Calculations on IrCoPtAl (110) [P4mm] (3.9 Å film) with HSE06 yield a workfunction of 4.66 eV.

With r²SCAN, we obtain for Al substituting for Ga (Al_Ga) (next to 4 P) in In₅Ga₂P₆As [R3m] (1 in 6) a lattice constant a of 4.104 angstrom, a length of lattice vector c of 70.66 angstrom, an average bond length at the dopant site (4 nearest neighbors) of 2.440 angstrom and a volumetric strain based on volume per atom of 0.005 %.